First-principles data

| Crystal | Symmetry | Functional | Magnetic moment [μB/atom] |
|---|---|---|---|
| CaCo₃Si₂ | Imma, orthorhombic | r2SCAN | 0.00 |
| Nb₄Co₅As₅ | I4̄, tetragonal | r2SCAN | 0.00 |